Simulation summary

Compound  Symmetry  Case  Functional  Remark  Result
regular Hf-O bonding site near the all-amorphous interface of HfO₂ on InGaZn₄O₇  -  1.7 Å into the amorphous HfO2 from interface 2, total charge 0, reaction: among the atoms of Hf-O + HF, a step that breaks In-F, Zn-F, Hf-O, Hf-O and O-H and forms Zn-O, O-H, Hf-F and Hf-F  r2SCAN  one path at one site in one model; a more direct path may be much lower; may include a change elsewhere in the stack; only H's modes are counted, with one too many at the saddle; not checked against measurements  change in forward barrier height due to zero-point energy, for hydrogen 0.001 eV; ZPE correction to the forward barrier (D) 0.001 eV; zero-point vibrational energy correction to the reverse activation barrier, ordinary hydrogen (¹H) -0.006 eV; ΔZPE of the reverse barrier with deuterium -0.004 eV; zero-point energy correction to the reaction energy, with hydrogen 0.008 eV; zero-point vibrational energy (ZPVE) correction to the energy of reaction, deuterium case 0.006 eV
Si₂₈B₂₄N₅₄C₈H₁₀ model of amorphous SiBCN with 8 at.% hydrogen  -  one Ar atom, in the ring of 4 Si, 3 B and 7 N atoms forming one cell's bottleneck, centered 1.73 Å from the closest atom of the undeformed glass, with a closest contact of 2.07 Å between Ar and H  rev-vdW-DF2 on r2SCAN+rVV10 geometries  not checked against measurements; the glass is a bond-switching model  gas permeation barrier, taken as the maximum insertion energy along the easiest path through the glass with respect to the free gas 4.20 eV; diffusion barrier (highest point on the lowest-barrier path through the glass, relative to the lowest-energy site) 4.28 eV
a-SiO₂ surface at a coverage of 4.1 OH/nm²  -  band of the bend of OH bonded to Si (mixed with the Si-O stretch of OH bonded to Si; motion of the slab's own bonds; the lower in wavenumber of 2 such; one mode per cell) at the reacting site before the step O-H* + SiH2I2 → O-SiH2I* + HI, 1.5 nm² surface cell  PBEsol  such values missed their lab check in r2SCAN+rVV10; one small patch, and a learned potential made the glass; less sure, as it couples to atoms that were held  band position (harmonic approximation) 812 1/cm
amorphous InGaZnO_x (In/Ga/Zn molar ratio 1/1/2)  -  Ga atom (bonded to 5 O; to 4 O without the defect; 2.51 Å from the defect) at interstitial H (charge -1; as a hydroxyl; nearest metals Ga at 2.5 Å, In at 2.7 Å, Ga at 2.8 Å, In at 3.0 Å and Zn at 3.1 Å)  r2SCAN  such values missed their lab check; a learned potential made the glass; the structure isn't a minimum in HSE06; metals trap two of the electrons, and in HSE06 such forms are almost never as stable as charge +1; includes a lasting rearrangement of the glass  ⁷¹Ga C_Q -25.6 MHz; quadrupole asymmetry parameter η 0.15
a-In₂O₃  -  In atom (bonded to 6 O; 3.77 Å from the defect) at an O vacancy holding one H (charge +1; as H on metal; the missing O was bonded to 4 In; nearest metals In at 2.0 Å, In at 2.5 Å, In at 2.6 Å, In at 3.0 Å and In at 3.7 Å)  HSE06 on r2SCAN geometries  such values missed their lab check, which had only other elements; a learned potential made the glass  ¹¹⁵In C_Q 188 MHz
rutile SnO2  P42/mnm  Si on Sn's site, charge +1, spin 1/2, about C2v symmetry, nucleus: Si with 5 O at 1.74 to 1.82 Å, part of the defect, 2.13 Å from the atom with the most spin  r2SCAN on HSE06 geometries  -  net unpaired spin inside the atomic Voronoi polyhedron -0.011 electrons
formation of adsorbed 1,3-cyclohexadiene and H* from cyclo[CH₂CH₂CH₂CHCHCH]* on Mo(111)  -  chd: 1,3-cyclohexadiene  rev-vdW-DF2  not checked against measurements  reaction energy with each species adsorbed separately -0.42 eV
Ta at the Σ3 (111)[1-10] symmetric tilt grain boundary in fcc Cu  -  substituting for Cu on the boundary plane, one solute atom per 0.66 nm²  r2SCAN  this method missed its lab check  segregation energy from substitutional solution in bulk copper (negative when the solute is bound) 0.05 eV
AlH₃Br_ads → AlH₃_ads + Br_ads on aluminum-terminated Al₃Ti(110)  -  -  optB88-vdW//rev-vdW-DF2  the same calculation in rev-vdW-DF2 missed its lab check  forward barrier E_a,fwd, referenced to the adsorbed reactant 0.30 eV
4H-SiC(0001) covered with H  -  reaction SiH3(g) + H* → SiH4(g) (abstraction by a radical) at a surface Si atom, 0.98 nm² supercell  HSE06-D3(BJ)//r2SCAN+rVV10  r2SCAN+rVV10 missed its lab check on barriers; a barrierless path may exist  energy barrier measured from the adsorbed state 0.16 eV; transition-state energy relative to the separated reactants -0.08 eV; E_a,rev (from adsorbed products) 0.15 eV; overall barrier height, largest energy difference between any state and a later, higher one, counting desorption 0.20 eV
rock-salt TiN  Fm-3m  Ag migration by the vacancy mechanism, path: the lowest for long-range travel, on Ti's site, paired with a vacancy of Ti  RPBE  a rival form or path lies close; not checked against measurements  lowest principal value of the elastic dipole difference, saddle point minus orientation-averaged ground state (positive = expansive) 1.3 eV; ΔP_2 (ΔP_1 ≤ ΔP_2 ≤ ΔP_3), principal values of the saddle-point elastic dipole minus the orientation-averaged ground-state dipole, positive = expansive 9.0 eV; maximum eigenvalue of the elastic dipole difference P_saddle − ⟨P_gs⟩, with ⟨ ⟩ the average over orientations (positive = expansive) 19.4 eV
reduced-density amorphous InGaZnO₄ (ρ = 5.53 g cm⁻³)  -  Zn atom (neighbours O at 1.90, 1.94 and 2.23 Å; H at 1.60 Å; nearest metal Zn at 2.84 Å; 1.6 Å from the defect) at interstitial H (charge -1; as H on metal; nearest metals Zn at 1.6 Å, Zn at 2.0 Å, Zn at 2.6 Å, Ga at 3.1 Å and Ga at 3.2 Å)  HSE06 ΔSCF on r2SCAN geometries  not checked against measurements; a learned potential made the glass; usually not the lowest form at this charge; without the cell's charged background, about 0.2 eV higher per unit of positive charge  E_B(Zn 2p) − ⟨E_B(Zn 2p, defect-free film)⟩ -0.38 eV
amorphous InGaZnO_x (In/Ga/Zn molar ratio 2/1/1)  -  H atom (of a hydroxyl; nearest O at 0.977 and 2.00 Å; its O has In at 2.18 Å (which has 5 O), In at 2.28 Å (6 O), In at 2.38 Å (5 O)) at interstitial H (charge +1; as a hydroxyl; nearest metals In at 2.6 Å, Ga at 2.6 Å, In at 2.7 Å, Ga at 2.8 Å and In at 2.8 Å)  LAK on r2SCAN geometries  such values missed their lab check, which had only other elements; a learned potential made the glass  ²H NMR quadrupolar coupling parameter C_Q 0.261 MHz; quadrupole asymmetry parameter η 0.05
aqueous equilibrium [GeCl2(OH)2(H2O)] + Cl⁻ + H⁺ ⇌ [GeCl3(OH)] + 2 H2O  -  -  ωB97M-V/SMD//B3LYP-D4 with no outer waters and a literature proton hydration energy  not checked against measurements, and ωB97M-V/SMD's mean absolute error on binding constants is 8.1 log units  log K at 25 °C 4.1; standard Gibbs free energy change for the reaction at 25 °C -23.2 kJ mol⁻¹
cubic cobalt  Fm-3m, #225  freestanding 0.4-nm-thick (111)-oriented thin film, thickness of 2 atomic planes  PBEsol  not checked against measurements  E − E_bulk per atom at 0 K 0.776 eV/atom; excess energy normalized by the nominal surface area at 0 K 2.40 J m⁻²
amorphous In-Zn mixed oxide with a molar In-to-Zn ratio of 1:1  -  O atom (bonded to 2 In and 2 Zn; to 3 In and 1 Zn without the defect; 2.35 Å from the defect) at an O vacancy holding two H (charge +2; as one H on metal and a hydroxyl; the missing O was bonded to 2 In and 1 Zn; nearest metals Zn at 1.9 Å, In at 2.0 Å, In at 2.3 Å, In at 3.2 Å and In at 3.4 Å)  LAK on r2SCAN geometries  such values missed their lab check; a learned potential made the glass  ¹⁷O quadrupolar coupling constant C_Q 2.97 MHz